Formula  Symmetry  Method  Formation energy from the elements [eV/atom]
Ti3Co2Au3  P-62m  r2SCAN  -0.39
SrNi4Si6  I-42m  r2SCAN  -0.30
Y2MgCu  P4/mmm  r2SCAN  -0.15
Ca2PtGe2  P4/mbm  r2SCAN  -0.84
RbBa3SbO6  R-3c  r2SCAN  -2.42
Pb2Pu2O7  Cm  r2SCAN+U  -2.37
RbCuPaTe4  P21/m  r2SCAN+rVV10  -0.85
Ba3Mg  Cmcm  r2SCAN  0.02
Ba2WMoO8  I-4  r2SCAN  -2.82
MoRh6Ga  P4/mmm  r2SCAN  -0.33
ZrGeAs  P4/nmm  r2SCAN  -0.81
RuPd3Al4  P4/mmm  r2SCAN  -0.89
ScHf3Co4  Pmmm  r2SCAN  -0.41
Y2Pd3AuAl4  P-4m2  r2SCAN  -0.86
Nb3Se2S4  P3m1  r2SCAN+rVV10  -1.13
Y8PtP3Se4  R-3m  r2SCAN  -1.92
SrMo(PO4)2  P-1  r2SCAN+U  -2.57
Rb2FeSnCl6  Immm  r2SCAN+U+rVV10  -1.61
Ag5NpCl12  P-1  r2SCAN+rVV10  -1.04
TlPb2AcBr8  P2/m  r2SCAN+rVV10  -1.39
K3GdF6  P21/c  r2SCAN  -3.53
Rb2NbTe2S  P-1  r2SCAN+rVV10  -1.10
RbCuSb2Cl8  P-1  r2SCAN+rVV10  -1.20
LiLaSbH  P4/nmm  r2SCAN  -1.04